At the HSE level, the Y$_{5}$InTe$_{4}$ (100) surface (I4/m) (9.6 Å film) shows a work function φ of 3.03 eV.
According to r²SCAN, the Ba$_{2}$CaAu (11$\bar{2}$0) surface (R3m) (6.7 Å film) has a density of states within about 0.2 eV of the Fermi energy of 1.244 states/eV per atom.
At the PET-OMat-S (machine-learned potential) level, Sr2CaIn2As4 (C2/m) shows a formation enthalpy of -0.80 eV per atom.
According to GGA-PBEsol, EuHfS3 (Pnma) has an atomic volume of 21.6 Å3/atom.
At the rVV10 level, Ta3Te2 (I4/mmm) (remark: without LO-TO splitting) shows a highest phonon wavenumber at q = 0 (without LO–TO splitting) of 196 cm⁻¹.
At the HSE level, a neutral Mo vacancy (site 1 of 4) in TaMo$_{15}$ (Pm$\bar{3}$m) (32-atom cell) shows a density of states within about 0.4 eV of the Fermi energy of 0.486 states/eV per atom.
According to HSE, a Cl-on-O substitution (site 2 of 3) in La$_{2}$WO$_{6}$ (P2$_{1}$/c) (8.33% Cl) has an a of 5.741 angstrom, a b lattice parameter of 6.274 angstrom, a lattice parameter c of 9.441 angstrom, a mean dopant–nearest-neighbour distance of 2.842 angstrom and a change in average atomic volume of 5.129 %.
According to LDA, the (11-20) surface of MgSc2MnO6 (R-3) (10.5 Å film) has a largest local spin magnetic moment μ$_{spin}$ of 2.862 μB.
According to LDA, V$_{2}$Al$_{3}$ (P4$_{1}$32) (remark: doubtful: it includes the strain energy of another functional's geometry) has a formation enthalpy of -0.13 eV per atom.
According to N12, a Hg-on-Tl substitution in Ba$_{2}$TlNbO$_{6}$ (I4/m) (1 in 4) has a calculated ε(lowest unoccupied) − ε(highest occupied) of 0.000 eV.
At the HSE level, the (001) surface of Cs2HgBr (Cmcm) (5.2 Å film) (remark: doubtful: it includes the strain energy of another functional's geometry) shows a surface energy γ of 0.13 J/m².
According to PET-MAD-S 1.6 (machine-learned potential), Sc$_{2}$RhZn (Fm$\bar{3}$m) has a bulk modulus K of 107 GPa.
According to rVV10, a neutral Br vacancy (site 2 of 3) in MoBr4 (C2/m) (30-atom cell) has a total magnetization of the cell of 3 μB and a largest local spin magnetic moment μ$_{spin}$ of 0.800 μB.
At the r²SCAN level, ordered Cd$_{0.1}$Hg$_{0.1}$Zn$_{0.8}$S$_{0.2}$Te$_{0.8}$ (Cm) shows a hole conductivity effective mass (directional harmonic mean) of 0.246 m0 and a mixing enthalpy with respect to R3m HgZn$_{4}$STe$_{4}$ and R3m CdZn$_{4}$STe$_{4}$ of 0.018 meV/atom.
According to HLE16, the ordered CdS$_{0.2}$Te$_{0.8}$ (100) surface (I$\bar{4}$m2) (6.8 Å film) has an EA of 4.60 eV.
According to MS-PBEl, a Re-on-Hg substitution (Re_{Hg}) in SnHgCu₂Te₄ (I4̄2m, #121) (1 in every 4 substituted) (remark: doubtful: it includes the strain energy of another functional's geometry) has a substitution energy of 3.13 eV.
At the PET-MAD-S 1.6 (machine-learned potential) level, Ag$_{2}$IrCu$_{21}$ (P2/m) shows a formation enthalpy of 0.06 eV per atom.
At the r²SCAN level, the (311) surface of PtCu3 (Pm-3m) (6.6 Å film) shows a density of states within about 0.2 eV of the Fermi energy of 0.363 states/eV per atom.
According to GGA-PBEsol, IrW3O8 (Immm) has an atomic volume of 11.1 Å3/atom.
According to r²SCAN, a Tl-on-Al substitution in V$_{7}$Al (R$\bar{3}$m) (1 in 4) has a density of states within about 0.4 eV of the Fermi energy of 1.195 states/eV per atom.
At the GGA-PBEsol level, ordered Hf$_{0.5}$Zr$_{0.5}$Ge (R$\bar{3}$m) shows a density of states within about 0.4 eV of the Fermi energy of 0.280 states/eV per atom.
According to r²SCAN, W substituting for V in L10 VIr (P4/mmm) (1 in 16) has a density of states within about 0.4 eV of the Fermi energy of 0.972 states/eV per atom.
According to HSE, BaGa$_{4}$O$_{7}$ (P6$_{3}$/m) has a C44 of 64.39 GPa, an isotropic Poisson ratio (VRH) of 0.295, a longitudinal wave velocity of the polycrystalline aggregate of 6.513 km s⁻¹, a transverse elastic wave velocity in the polycrystal of 3.510 km s⁻¹ and a θ$_{D}$^el of 499.1 K.
According to MS-PBEl, In substituting for Ti in TiPd2 (I4/mmm) (1 in 9) has a density of states within about 0.4 eV of the Fermi energy of 0.602 states/eV per atom.